Relaxed structures from a DFT study of interstitial N at the coincidence interface of tetragonal MoSi2(110) with N-terminated WC-type TaN(0001)

They can include metastable forms and reference structures, such as a clean host or a free molecule. Learned potentials proposed many of the starting structures, and made any amorphous part.

A slab (Mo26N37Si52Ta27), relaxed in r2SCAN with the first 30 atoms held:
142
Lattice="9.0347 0 0 4.4959 7.8367 0 0 0 36.56" pbc="T T F"
Ta 1.524 0.861 13.285
Ta 4.496 0.863 13.322
Ta 2.999 3.505 13.303
Ta 4.472 6.081 13.3
Ta 7.511 6.122 13.287
Ta 10.539 6.083 13.31
Ta 7.519 0.87 13.385
Ta 6.007 3.479 13.376
Ta 9.02 3.482 13.363
N 9.16 1.657 14.522
N 10.509 4.342 14.503
N 4.483 4.357 14.505
N 7.504 4.51 14.52
N 12.018 6.946 14.511
N 2.969 1.717 14.634
N 5.902 1.678 14.597
N 5.995 6.963 14.581
N 8.972 6.95 14.637
Si 9.589 1.343 16.235
Si 7.448 5.036 16.233
Si 5.285 6.551 16.226
Mo 7.471 7.817 16.174
Si 5.327 1.342 16.294
Si 2.987 2.552 16.283
Si 9.707 6.548 16.286
Mo 5.165 3.935 16.488
Mo 9.79 3.927 16.455
Mo 11.992 7.749 16.491
Si 11.974 5.192 16.64
Si 7.537 2.621 16.73
N 6.027 1.749 6.52
N 9.043 1.748 6.514
N 3.018 1.75 6.503
N 4.517 4.361 6.507
N 7.527 4.365 6.513
N 10.538 4.361 6.506
N 6.013 6.973 6.498
N 9.027 6.974 6.504
N 12.038 6.976 6.509
Ta 1.507 0.871 7.495
Ta 4.515 0.873 7.505
Ta 7.528 0.877 7.516
Ta 3.004 3.484 7.493
Ta 6.018 3.485 7.514
Ta 9.023 3.484 7.51
Ta 4.505 6.1 7.492
Ta 7.513 6.101 7.496
Ta 10.524 6.1 7.495
N 3.004 1.74 9.08
N 6.017 1.742 9.1
N 9.018 1.742 9.092
N 4.506 4.349 9.082
N 7.51 4.347 9.091
N 10.519 4.351 9.08
N 5.998 6.964 9.075
N 9.012 6.967 9.081
N 12.021 6.973 9.084
Ta 1.5 0.871 10.449
Ta 2.999 3.482 10.449
Ta 4.496 6.095 10.448
Ta 7.509 6.096 10.45
Ta 4.512 0.871 10.463
Ta 7.522 0.872 10.477
Ta 6.011 3.482 10.474
Ta 9.019 3.482 10.466
Ta 10.52 6.096 10.451
N 5.99 6.96 11.848
N 6.012 1.74 11.904
N 9.031 1.742 11.881
N 3.007 1.754 11.862
N 4.5 4.353 11.856
N 7.516 4.358 11.879
N 10.523 4.353 11.856
N 9.024 6.963 11.864
N 12.022 6.965 11.859
Si 6.376 7.183 18.542
Si 4.073 0.617 18.605
Mo 1.847 1.939 18.633
Mo 8.608 5.864 18.633
Si 8.632 0.6 18.665
Mo 6.339 1.929 18.708
Si 4.108 3.241 18.665
Si 10.847 4.54 18.712
Si 6.326 4.578 18.664
Mo 4.103 5.865 18.714
Si 10.863 7.178 18.666
Si 8.644 3.264 18.768
Si 5.232 1.288 20.94
Si 9.77 1.289 20.918
Si 2.953 2.579 20.909
Si 7.467 2.582 20.944
Mo 5.228 3.894 20.94
Mo 9.745 3.902 20.942
Si 7.492 5.224 20.917
Si 12.021 5.221 20.931
Si 5.213 6.511 20.928
Si 9.714 6.506 20.908
Mo 7.471 7.818 20.913
Mo 11.987 7.825 20.936
Si 4.081 0.62 23.184
Si 8.616 0.629 23.186
Mo 1.84 1.94 23.197
Mo 6.359 1.933 23.195
Si 4.101 3.254 23.184
Si 8.63 3.256 23.197
Si 10.863 4.55 23.209
Si 6.344 4.551 23.186
Mo 4.091 5.868 23.186
Mo 8.61 5.86 23.192
Si 6.359 7.172 23.194
Si 10.873 7.169 23.184
Si 5.223 1.299 25.421
Si 7.479 2.603 25.427
Mo 5.219 3.914 25.416
Si 0.741 1.292 25.477
Si 2.957 2.578 25.483
Mo 9.754 3.9 25.477
Si 7.496 5.209 25.47
Si 12.009 5.213 25.463
Si 5.215 6.515 25.47
Si 9.72 6.496 25.471
Mo 7.467 7.811 25.478
Mo 11.999 7.813 25.461
Mo 6.313 1.981 27.574
Si 10.809 7.277 27.637
Si 4.084 0.694 27.722
Si 8.553 0.803 27.66
Mo 1.813 1.919 27.728
Si 4.145 3.248 27.688
Si 10.982 4.444 27.711
Si 6.34 4.51 27.67
Mo 4.155 5.773 27.687
Mo 8.661 5.88 27.716
Si 8.544 3.292 27.765
Si 6.389 7.037 27.767
Si 6.973 0.759 29.65
Si 9.699 3.937 29.722
Mo 11.196 6.024 29.689
Mo 4.771 7.631 29.715
Si 2.632 0.556 29.819
N 4.1 5.884 29.777
Si 8.974 7.029 29.967
